r2SCAN predicts that CdSnSiO5 (space group C2/c) (remark: without LO-TO splitting) has a highest optical phonon frequency at Γ of 958 cm⁻¹.
LDA gives Sc4Au6CuPd (space group No. 107) (remark: doubtful: it includes the strain energy of another functional's geometry) an enthalpy of formation of -0.8 eV atom⁻¹.
r2SCAN predicts that RhNiAl2 (space group No. 123) has a DOS within ~0.2 eV of E_F of 0.410 states/eV per atom, a mean Fermi velocity ⟨v_F⟩ of 4.866 10⁵ m/s, an intraband plasma frequency ω_p (isotropic average) of 5.414 eV, a bare in-plane plasma frequency ω_p,ab of 5.558 eV, a bare c-axis plasma frequency ω_p,c of 5.114 eV and a bulk resistivity × MFP, directional mean of 11.11 10⁻¹⁶ Ω m².
LDA gives Pt8B3C (space group No. 89) (on the lattice of Fe8B3C) a DOS within ~0.4 eV of E_F of 0.371 states/eV per atom.
PBEsol gives Hf2V3Rh (space group No. 166) a compression modulus of 187 GPa.
PET-OMat-S (machine-learned potential) predicts that Ti3MnFe2 (space group P4/mmm) has a cell volume per atom of 13 Å^3/atom.
PET-OMat-S (machine-learned potential) gives HfMoN2 (space group No. 59) (remark: without LO-TO splitting) a highest optical phonon frequency at Γ of 581 cm⁻¹.
r2SCAN gives CaPtPb2O6 (space group No. 65) an enthalpy of formation of -1.4 eV atom⁻¹.